First-principles data

At the rev-vdW-DF2//r2SCAN+rVV10 level, the etch step (*O)SnF3 + HF(g) + H2O(g) → *OH + H2O(g) + SnF4(g) (HF breaking the last Sn-O back bond, with H2O as the proton's relay; once the site has reacted with 2 HF; Sn in place of the reacting Si atom; the site also has a dative bond to *OH) on α-cristobalite SiO2 cut along the (101) plane and hydroxylated to 4.9 Q³ Si–OH groups per nm² (cell area 1.63 nm²) (remark: r2SCAN+rVV10 missed its lab check on barriers; a barrierless path may exist; a higher saddle may lie on the way; the saddle covers only a later part of the step) shows a transition-state energy (relative to the separated reactants) of -0.46 eV.
At the r2SCAN on r2SCAN+rVV10 geometries level, the reaction P=O + H2 → P(H)-OH of one molecule with one P=O bond in Si32P4O74 supercell representing PSG with Si/P = 8 (representative site with d(P=O) = 1.45 Å, nearest-neighbour O at 1.45, 1.57, 1.57 and 1.58 Å from the attacked P, =O atom bound to 1 P) (remark: barely checked against measurements; the glass is a bond-switching model; probably about 0.2 eV too low, to judge by coupled cluster on molecules) shows a transition-state energy (relative to the free gas and the empty glass) of 2.32 eV and an activation barrier (from the molecule's lowest state beside the bond) of 2.36 eV.
At the r2SCAN+rVV10 level, the reaction Si-CH3 + H2S → Si-SH + CH4 of one molecule with one Si-CH3 bond in p-OSG (SiCOH) with 2 CH3 per 3 Si (cell composition Si27C18O45H54) (single typical site: bond length 1.84 Å, Si under attack with 3 O and 1 C neighbors, departing C with 3 H and 1 Si neighbors and angles to the bond of 110°, 111° and 111°) (remark: barely checked against measurements; the glass is a bond-switching model; probably about 0.2 eV too low, to judge by coupled cluster on molecules) shows a transition-state energy (relative to the free gas and the empty glass) of 2.20 eV and an activation barrier (from the molecule's lowest state beside the bond) of 2.56 eV.
At the r2SCAN+rVV10 level, the reaction Ge-O + CH3OH → Ge-OCH3 + H-O of one molecule with one Ge-O bond in vitreous GeO2 (representative scissile bond of 1.76 Å, attacked Ge center 4-fold coordinated by O, departing O 2-fold by Ge with a bond angle of 126°) (remark: barely checked against measurements; a learned potential made the glass; probably about 0.2 eV too low, to judge by coupled cluster on molecules; the attacked bond doesn't fully break) shows a transition-state energy (relative to the free gas and the empty glass) of 0.78 eV and an activation barrier (from the molecule's lowest state beside the bond) of 1.52 eV.
According to r2SCAN+rVV10, the reaction Na-O + NH3 → Na-NH2 + H-O of one molecule with one Na-O bond in vitreous Na2Si2O5 (mean from a sample of 3 typical bonds) (remark: barely checked against measurements; a learned potential made the glass; probably about 0.2 eV too low, to judge by coupled cluster on molecules; the search is unsure in glasses with a metal; many such bonds gave no path; at some sites the attacked bond doesn't fully break; a higher saddle may lie on the way; at some sites it includes a lasting rearrangement of the glass) has a transition-state energy (relative to the free gas and the empty glass) of 1.70 eV.
According to r2SCAN+rVV10, the reaction As-Se + H2 → As-H + H-Se of one molecule with one As-Se bond in vitreous As2Se3 (representative scissile bond of 2.45 Å, attacked As center 3-fold coordinated by Se, departing Se 2-fold by As with a bond angle of 85°) (remark: barely checked against measurements; a learned potential made the glass; probably about 0.2 eV too low, to judge by coupled cluster on molecules) has a transition-state energy (relative to the free gas and the empty glass) of 1.54 eV and an activation barrier (from the molecule's lowest state beside the bond) of 1.03 eV.
At the r2SCAN on r2SCAN+rVV10 geometries level, the reaction Ge-Ge + H2O → Ge-OH + H-Ge of one molecule with one Ge-Ge bond in vitreous GeSe (mean from a sample of 3 typical bonds) (remark: barely checked against measurements; a learned potential made the glass; probably about 0.2 eV too low, to judge by coupled cluster on molecules; many such bonds gave no path; at some sites the attacked bond doesn't fully break; at some sites it includes a lasting rearrangement of the glass) shows a transition-state energy (relative to the free gas and the empty glass) of 1.89 eV.
At the rev-vdW-DF2 on r2SCAN+rVV10 geometries level, the reaction Zr-O + H2S → Zr-SH + H-O of one molecule with one Zr-O bond in vitreous ZrO2 (a single bond of length 2.23 Å selected for low TS energy, target Zr bound to 6 O, departing O bound to 4 Zr at 96°, 100° and 121° from the bond) (remark: barely checked against measurements; a learned potential made the glass; other bonds change too; probably about 0.2 eV too low, to judge by coupled cluster on molecules; the search is unsure in glasses with a metal; the attacked bond doesn't fully break) shows a transition-state energy (relative to the free gas and the empty glass) of 1.06 eV.
At the rev-vdW-DF2 on r2SCAN+rVV10 geometries level, the reaction Si-O + HCl → Si-Cl + H-O of one molecule with one Si-O bond in Si40O40N18C10H14 model of amorphous SiOCN with 11 at.% hydrogen (scission of one 1.62 Å bond chosen for its low-lying transition state, with 3 O and 1 N around the attacked silicon and 2 Si subtending 111° at the leaving oxygen) (remark: barely checked against measurements; the glass is a bond-switching model; probably about 0.2 eV too low, to judge by coupled cluster on molecules; the attacked bond doesn't fully break) shows a transition-state energy (relative to the free gas and the empty glass) of 0.58 eV and an activation barrier (from the molecule's lowest state beside the bond) of 0.92 eV.
At the rev-vdW-DF2 on r2SCAN+rVV10 geometries level, the reaction Ga-O + NH3 → Ga-NH2 + H-O of one molecule with one Ga-O bond in vitreous Ga2O3 (single typical site: bond length 2.01 Å, Ga under attack with 6 O neighbors, departing O with 3 Ga neighbors and angles to the bond of 112° and 136°) (remark: barely checked against measurements; a learned potential made the glass; other bonds change too; probably about 0.2 eV too low, to judge by coupled cluster on molecules; the search is unsure in glasses with a metal; includes a lasting rearrangement of the glass; a higher saddle may lie on the way) shows a transition-state energy (relative to the free gas and the empty glass) of 2.28 eV.
At the r2SCAN+rVV10 level, the reaction Si-Si + NH3 → Si-NH2 + H-Si of one molecule with one Si-Si bond in x = 1.75 composition of a-SiOₓ modeled by Si40O70 (single site chosen for a low-energy TS: bond length 2.37 Å, Si under attack bound to 3 O and 1 Si, departing Si bound to 3 O and 1 Si with angles of 107°, 110° and 112° to that bond) (remark: barely checked against measurements; the glass is a bond-switching model; probably about 0.2 eV too low, to judge by coupled cluster on molecules) shows a transition-state energy (relative to the free gas and the empty glass) of 1.32 eV and an activation barrier (from the molecule's lowest state beside the bond) of 2.01 eV.
According to PBE0-D3(BJ) on r2SCAN+rVV10 geometries, the reaction Si-H + H2S → Si-SH + H2 of one molecule with one Si-H bond in hydrogenated amorphous silicon, with 10% H (modelled as H12Si108) (at one 1.49 Å bond picked as typical, with the attacked Si bonded to 1 H and 3 Si, and the leaving H to 1 Si) (remark: barely checked against measurements; a learned potential made the glass; other bonds change too; some cells of the glass have a lower form; probably about 0.2 eV too low, to judge by coupled cluster on molecules) has a transition-state energy (relative to the free gas and the empty glass) of 1.72 eV.
According to r2SCAN on r2SCAN+rVV10 geometries, the reaction Si-CH3 + H2S → Si-SH + CH4 of one molecule with one Si-CH3 bond in Si30C10O55H30 supercell representing OSG (SiCOH) with 1 terminal methyl per 3 Si (attack on Si bonded to 3 O and 1 C, cleaving one 1.84 Å bond to C that carries 3 H and 1 Si, at 109°, 111° and 112° to that bond, site chosen for low TS energy) (remark: barely checked against measurements; the glass is a bond-switching model; probably about 0.2 eV too low, to judge by coupled cluster on molecules) has a transition-state energy (relative to the free gas and the empty glass) of 2.24 eV and an activation barrier (from the molecule's lowest state beside the bond) of 2.45 eV.
At the r2SCAN+rVV10 level, the etch step (*N)2(*NH)SiCl + HCl(g) + H2O(g) → (*N)(*NH)SiCl2 + *NH + H2O(g) (HCl breaking the Si-N back bond (to *N), with H2O as the proton's relay) on NH2/NH-terminated β-Si3N4(0001) (6.0 NH2/nm², 6.0 NH/nm²) (cell area 1.50 nm²) (remark: this method missed its lab check on barriers; a higher saddle may lie on the way) shows a transition-state energy (relative to the separated reactants) of 1.39 eV and a reverse barrier (from an intermediate) of 0.23 eV.
At the r2SCAN+rVV10 level, the reaction Si-CH3 + H2S → Si-SH + CH4 of one molecule with one Si-CH3 bond in amorphous hydrogenated silicon carbide (a-SiC:H) containing 42 at.% hydrogen (Si40C44H60 model) (single typical site, bond length 1.88 Å, first shell of target Si: 4 C, of leaving C: 3 H and 1 Si, angles to the bond at C: 106°, 108°, 120°) (remark: barely checked against measurements; the glass is a bond-switching model; probably about 0.2 eV too low, to judge by coupled cluster on molecules) shows a transition-state energy (relative to the free gas and the empty glass) of 2.14 eV and an activation barrier (from the molecule's lowest state beside the bond) of 1.69 eV.
At the HSE06-D3(BJ)//r2SCAN+rVV10 level, the etch step (*Si)2(*SiI)SiI + I(g) → Si-I-Si, with the radical bridging the two atoms whose bond has parted (I• breaking the Si-Si back bond) on mono-I-terminated Si(100)-(2×1) (one I bonded to each dimer atom) (1.18 nm² supercell) (remark: this method missed its lab check on barriers; a higher saddle may lie on the way; a lower path may exist; includes the strain of a crowded layer; its electronic state is in doubt; semilocal DFT tends to lower or remove radicals' barriers; the saddle may be that of another motion; without the halogen atom's spin-orbit coupling) shows a transition-state energy (relative to the separated reactants) of 0.75 eV.